HSE06 ΔSCF on r2SCAN+rVV10 geometries predicts that a surface O atom (bonded to H and Ti, and to C of the adsorbate; donating an H bond to O; 0.3 Å above the adsorbate-free surface's top heavy atom) beside intact adsorbed butanal on hydroxylated anatase TiO₂ (001) facet with 4.7 singly coordinated OH groups per nm² (coverage 0.78 per nm²) (remark: the real surface's full reconstruction is left out; at best metastable, as a reacted form is lower; a bond of the surface opens) has an O 1s BE (vs. E_vac of the adsorbate-free surface, one-point calibration to experiment) of 539.12 eV and an O 1s CLS relative to the substrate component of 3.36 eV. PBEsol ΔSCF on r2SCAN+rVV10 geometries predicts that a surface O atom (bonded to Zn, and to Sn of the adsorbate; 0.7 Å above the adsorbate-free surface's top heavy atom) beside the adsorbed product of the step O-SnMe(NMe2)2* + H2O → O-SnMe(NMe2)(OH)* + HNMe2 (earlier: SnMe(NMe2)3 binds at O-H and loses NMe2 as HNMe2) on hydroxyl-covered wurtzite-type ZnO(0001) bearing 5.6 bridge-bonded OH groups per square nanometer (coverage 0.92 per nm²) (remark: its lab check passed, but had no case like this; the slab has an unscreened polarization field; the slab's own field lowers the top's lines by roughly 0.2 eV against the substrate's; the product may have lower forms) has an O 1s BE (vs. E_vac of the adsorbate-free surface, one-point calibration to experiment) of 532.30 eV and an O 1s CLS relative to the substrate component of -1.23 eV. r2SCAN ΔSCF on r2SCAN+rVV10 geometries predicts that a surface O atom (bonded to 2 Zr, and to Hf of the adsorbate; 0.4 Å below the adsorbate-free surface's top heavy atom) beside the adsorbed product of the step O-H* + O-Hf(NMe2)3* → (O)2Hf(NMe2)2* + HNMe2 (earlier: Hf(NMe2)4 binds at O-H and loses NMe2 as HNMe2) on hydroxylated monoclinic ZrO₂(1̄11) surface (4.5 bridging OH/nm²) (coverage 0.75 per nm²) (remark: its lab check passed, but had no case like this; the product may have lower forms) has an O 1s BE (vs. E_vac of the adsorbate-free surface, one-point calibration to experiment) of 534.23 eV, an O 1s CLS relative to the substrate component of -0.43 eV, an initial-state component of the O 1s binding energy shift with respect to the substrate line of -0.52 eV and a core-hole screening contribution to the O 1s BE shift relative to the substrate signal of 0.09 eV. r2SCAN ΔSCF on r2SCAN+rVV10 geometries predicts that a surface O atom (bonded to H and Hf, and to Mo of the adsorbate; accepting an H bond from O; level with the adsorbate-free surface's top heavy atom) beside intact adsorbed MoO2Cl2 on hydroxylated m-HfO₂(1̄11) surface with terminal OH, bridging OH and H₂O coverages of 2.3, 2.3 and 2.3 nm⁻² (coverage 0.76 per nm²) (remark: its lab check passed, but had no case like this; a bond of the surface opens) has an O 1s BE (vs. E_vac of the adsorbate-free surface, one-point calibration to experiment) of 536.48 eV, an O 1s CLS relative to the substrate component of 1.75 eV, an initial-state component of the O 1s binding energy shift with respect to the substrate line of 0.84 eV and a core-hole screening contribution to the O 1s BE shift relative to the substrate signal of 0.91 eV.